Relaxed structures from a DFT study of these cases:
- the sublimation In2(C5H10N)2(Me)4(s) → In2(C5H10N)2(Me)4(g) (C5H10N has SMILES [NH-]C1CCCC1); molecular crystal, hypothetical packing copied from the Al analogue
- the sublimation 1/2 In2(C5H10N)2(Me)4(s) → InC7H16N(g) (C5H10N has SMILES [NH-]C1CCCC1); molecular crystal, hypothetical packing copied from the Al analogue
- gaseous In2(C5H10N)2(Me)4 in the saturated vapor over solid In2(C5H10N)2(Me)4 (C5H10N has SMILES [NH-]C1CCCC1); molecular crystal, hypothetical packing copied from the Al analogue
- gaseous InC7H16N in the saturated vapor over solid In2(C5H10N)2(Me)4 (C5H10N has SMILES [NH-]C1CCCC1); molecular crystal, hypothetical packing copied from the Al analogue
- gaseous In2(C5H10N)2(Me)4 (C5H10N has SMILES [NH-]C1CCCC1); hypothetical packing copied from the Al analogue
- gaseous InC7H16N, the monomer of In2(C5H10N)2(Me)4 (C5H10N has SMILES [NH-]C1CCCC1); hypothetical packing copied from the Al analogue

They can include metastable forms, forms that only their symmetry keeps from distorting, and reference structures, such as a clean host or a free molecule. Many lattices were held, and may come from another functional.

The crystal (InC7H16N), relaxed in rev-vdW-DF2 with the lattice free:
{"group": "P2_1", "cell": {"a": 12.03, "b": 12.302, "c": 12.037, "beta": 90.37}, "sites": [["C", "2a", 0.0116, 0.7725, 0.7049], ["C", "2a", 0.0358, 0.1042, 0.1968], ["C", "2a", 0.0597, 0.6618, 0.7391], ["C", "2a", 0.0664, 0.0909, 0.8446], ["C", "2a", 0.0667, 0.3018, 0.1992], ["C", "2a", 0.0708, 0.351, 0.6228], ["C", "2a", 0.1205, 0.5985, 0.4296], ["C", "2a", 0.1244, 0.1924, 0.1755], ["C", "2a", 0.1555, 0.4093, 0.9336], ["C", "2a", 0.1752, 0.8076, 0.1244], ["C", "2a", 0.197, 0.8961, 0.0362], ["C", "2a", 0.1993, 0.6983, 0.0667], ["C", "2a", 0.2028, 0.0218, 0.4864], ["C", "2a", 0.2383, 0.9113, 0.439], ["C", "2a", 0.2606, 0.8384, 0.9405], ["C", "2a", 0.2953, 0.7279, 0.9886], ["C", "2a", 0.2983, 0.0514, 0.5663], ["C", "2a", 0.3004, 0.8534, 0.5363], ["C", "2a", 0.3221, 0.9422, 0.6247], ["C", "2a", 0.3426, 0.3426, 0.4355], ["C", "2a", 0.3758, 0.5577, 0.6777], ["C", "2a", 0.377, 0.1491, 0.929], ["C", "2a", 0.4298, 0.4016, 0.1207], ["C", "2a", 0.4337, 0.4483, 0.7014], ["C", "2a", 0.4356, 0.6578, 0.3426], ["C", "2a", 0.4384, 0.088, 0.2382], ["C", "2a", 0.4649, 0.646, 0.6988], ["C", "2a", 0.4863, 0.9776, 0.2029], ["H", "2a", 0.0045, 0.0696, 0.1184], ["H", "2a", 0.0151, 0.3247, 0.1261], ["H", "2a", 0.0197, 0.359, 0.5471], ["H", "2a", 0.0352, 0.2868, 0.6753], ["H", "2a", 0.0388, 0.2644, 0.3721], ["H", "2a", 0.0438, 0.0879, 0.933], ["H", "2a", 0.0671, 0.4125, 0.9562], ["H", "2a", 0.0678, 0.6651, 0.4597], ["H", "2a", 0.0684, 0.4281, 0.6687], ["H", "2a", 0.0706, 0.0357, 0.2447], ["H", "2a", 0.0754, 0.8351, 0.6895], ["H", "2a", 0.0893, 0.6147, 0.6675], ["H", "2a", 0.0906, 0.8113, 0.1593], ["H", "2a", 0.0997, 0.1725, 0.8274], ["H", "2a", 0.1065, 0.5263, 0.4817], ["H", "2a", 0.1188, 0.9315, 0.0053], ["H", "2a", 0.1252, 0.0137, 0.5348], ["H", "2a", 0.1263, 0.6753, 0.015], ["H", "2a", 0.132, 0.674, 0.7948], ["H", "2a", 0.1323, 0.0304, 0.8306], ["H", "2a", 0.1598, 0.1886, 0.0913], ["H", "2a", 0.1679, 0.8636, 0.4064], ["H", "2a", 0.1697, 0.4697, 0.8677], ["H", "2a", 0.1726, 0.3277, 0.9004], ["H", "2a", 0.1878, 0.0844, 0.4221], ["H", "2a", 0.1928, 0.3686, 0.2882], ["H", "2a", 0.1946, 0.184, 0.2348], ["H", "2a", 0.2045, 0.826, 0.8687], ["H", "2a", 0.2082, 0.6229, 0.4369], ["H", "2a", 0.2094, 0.1187, 0.6912], ["H", "2a", 0.2339, 0.8159, 0.1951], ["H", "2a", 0.2455, 0.964, 0.0714], ["H", "2a", 0.2506, 0.7862, 0.5704], ["H", "2a", 0.263, 0.9341, 0.6943], ["H", "2a", 0.2884, 0.6316, 0.1927], ["H", "2a", 0.2958, 0.9243, 0.369], ["H", "2a", 0.3065, 0.5663, 0.737], ["H", "2a", 0.3084, 0.3814, 0.7901], ["H", "2a", 0.3109, 0.6653, 0.9248], ["H", "2a", 0.3238, 0.4242, 0.4028], ["H", "2a", 0.3245, 0.2133, 0.9646], ["H", "2a", 0.3289, 0.282, 0.3695], ["H", "2a", 0.331, 0.0719, 0.9315], ["H", "2a", 0.332, 0.8857, 0.9104], ["H", "2a", 0.3391, 0.5614, 0.5936], ["H", "2a", 0.3678, 0.0749, 0.2949], ["H", "2a", 0.3699, 0.7186, 0.3288], ["H", "2a", 0.3716, 0.0742, 0.5158], ["H", "2a", 0.3723, 0.7363, 0.039], ["H", "2a", 0.3786, 0.817, 0.5073], ["H", "2a", 0.4025, 0.5763, 0.3239], ["H", "2a", 0.4064, 0.1357, 0.1676], ["H", "2a", 0.4064, 0.9386, 0.661], ["H", "2a", 0.4223, 0.9148, 0.1879], ["H", "2a", 0.4311, 0.7141, 0.7476], ["H", "2a", 0.4313, 0.3406, 0.4586], ["H", "2a", 0.4375, 0.3807, 0.2093], ["H", "2a", 0.4527, 0.1411, 0.9799], ["H", "2a", 0.4588, 0.6597, 0.4313], ["H", "2a", 0.4589, 0.3325, 0.0708], ["H", "2a", 0.465, 0.4858, 0.8746], ["H", "2a", 0.4825, 0.4725, 0.1033], ["H", "2a", 0.4843, 0.4254, 0.6283], ["H", "2a", 0.4944, 0.6812, 0.6204], ["In", "2a", 0.0815, 0.5599, 0.2568], ["In", "2a", 0.2423, 0.3106, 0.5823], ["In", "2a", 0.2571, 0.4402, 0.0815], ["In", "2a", 0.4173, 0.1894, 0.7575], ["N", "2a", 0.1442, 0.3914, 0.2216], ["N", "2a", 0.2218, 0.6087, 0.1441], ["N", "2a", 0.2761, 0.1413, 0.6435], ["N", "2a", 0.3562, 0.3586, 0.7236]]}

A free molecule (14 C, 32 H, 2 In and 2 N atoms), relaxed in rev-vdW-DF2:
50
pbc="F F F"
H -3.767 -4.083 -1.831
H -2.649 -4.508 -0.534
H -1.946 -4.39 -3.355
H -0.84 -4.604 -1.995
H 4.208 3.302 2.368
H 4.317 1.552 2.563
H 2.568 3.288 4.112
H 2.58 1.521 4.112
H -3.046 -2.235 0.159
H -3.489 -1.741 -1.491
H -0.012 -2.494 -2.852
H -1.642 -1.974 -3.348
H 3.44 1.538 0.32
H 2.699 3.14 0.53
H 0.345 1.904 3.257
H 0.852 3.373 2.387
H -0.661 -2.285 -0.467
H 1.664 0.507 1.688
H -3.047 2.833 1.39
H -4.027 1.654 0.478
H -2.854 2.692 -0.379
H -0.854 -0.409 3.297
H -1.92 -1.558 2.451
H -0.188 -1.473 2.027
H 0.778 1.187 -4.151
H 1.757 2.366 -3.24
H -0.024 2.406 -3.123
H 2.236 -2.039 -1.615
H 3.28 -0.852 -0.796
H 1.928 -1.609 0.09
H -1.82 0.014 -1.877
H 0.35 2.59 0.089
C -2.799 -3.82 -1.38
C -1.626 -3.947 -2.401
C 3.614 2.376 2.371
C 2.496 2.405 3.46
C -2.778 -2.352 -0.903
C -1.077 -2.522 -2.57
C 2.881 2.17 1.028
C 1.171 2.356 2.684
C -1.356 -1.854 -1.214
C 1.516 1.57 1.41
C -3.038 2.128 0.547
C -1.065 -0.879 2.326
C 0.851 1.745 -3.207
C 2.247 -1.216 -0.887
N -1.183 -0.396 -1.182
N 0.5 1.606 0.35
In -1.481 0.628 0.809
In 0.908 0.387 -1.506

A free molecule (14 C, 32 H, 2 In and 2 N atoms), relaxed in rev-vdW-DF2:
50
pbc="F F F"
H -3.777 -4.093 -1.799
H -2.597 -4.488 -0.548
H -2.026 -4.317 -3.415
H -0.876 -4.605 -2.107
H 4.264 3.22 2.389
H 4.282 1.467 2.588
H 2.582 3.32 4.089
H 2.576 1.556 4.166
H -3.046 -2.222 0.144
H -3.492 -1.732 -1.506
H -0.029 -2.477 -2.885
H -1.652 -1.925 -3.366
H 3.438 1.52 0.33
H 2.714 3.127 0.564
H 0.353 1.897 3.277
H 0.851 3.362 2.396
H -0.661 -2.288 -0.495
H 1.661 0.494 1.707
H -3.032 2.83 1.404
H -4.022 1.659 0.494
H -2.846 2.691 -0.366
H -0.213 -1.513 2.008
H -0.827 -0.432 3.289
H -1.938 -1.555 2.467
H 0.777 1.214 -4.135
H 1.769 2.38 -3.221
H -0.011 2.431 -3.093
H 2.21 -2.048 -1.614
H 3.289 -0.867 -0.831
H 1.949 -1.599 0.094
H -1.813 0.032 -1.877
H 0.354 2.583 0.111
C -2.797 -3.808 -1.391
C -1.662 -3.918 -2.458
C 3.623 2.326 2.391
C 2.502 2.411 3.475
C -2.78 -2.341 -0.918
C -1.093 -2.496 -2.6
C 2.888 2.148 1.048
C 1.175 2.348 2.699
C -1.358 -1.844 -1.233
C 1.519 1.557 1.427
C -3.029 2.127 0.56
C -1.069 -0.898 2.323
C 0.859 1.765 -3.188
C 2.25 -1.219 -0.894
N -1.179 -0.388 -1.184
N 0.504 1.598 0.367
In -1.48 0.619 0.814
In 0.915 0.394 -1.498

A free molecule (7 C, 16 H, 1 In and 1 N atoms), relaxed in rev-vdW-DF2:
25
pbc="F F F"
H 1.543 0.135 1.013
H 3.019 3.884 -0.647
H 3.818 2.626 -1.623
H 3.63 2.397 0.142
H -0.195 2.867 -3.196
H -0.467 1.103 -3.086
H -1.312 2.204 -1.966
H -1.093 -3.637 1.27
H -1.942 -2.996 -0.137
H -2.285 -2.051 2.605
H -2.994 -1.364 1.142
H 0.283 -2.31 -0.786
H 0.829 -2.26 0.902
H -1.612 0.514 1.809
H -0.375 -0.555 2.509
H -0.986 -0.221 -0.468
N 0.863 0.349 0.281
In 1.25 1.828 -1.083
C 3.157 2.801 -0.763
C -0.372 2.032 -2.507
C -1.308 -2.71 0.717
C -2.04 -1.657 1.608
C -0.017 -2.021 0.233
C -1.093 -0.447 1.674
C -0.299 -0.509 0.355

A free molecule (7 C, 16 H, 1 In and 1 N atoms), relaxed in rev-vdW-DF2:
25
pbc="F F F"
H 0.352 -1.794 0.264
H -3.544 1.352 2.034
H -2.847 1.569 0.401
H -1.872 1.958 1.843
H -2.532 -2.525 3.436
H -3.406 -2.953 1.944
H -1.681 -3.396 2.124
H 3.624 1.266 -1.23
H 2.305 2.391 -0.892
H 2.443 0.421 -3.131
H 1.305 1.747 -2.895
H 2.07 0.899 1.014
H 2.546 -0.518 0.049
H -0.264 -0.031 -2.446
H 1.044 -1.158 -2.035
H -0.039 1.083 -0.267
N -0.126 -0.895 0.35
In -1.846 -0.749 1.454
C -2.628 1.273 1.436
C -2.436 -2.632 2.347
C 2.532 1.336 -1.113
C 1.766 0.882 -2.396
C 1.998 0.442 0.015
C 0.694 -0.117 -1.91
C 0.543 0.148 -0.397
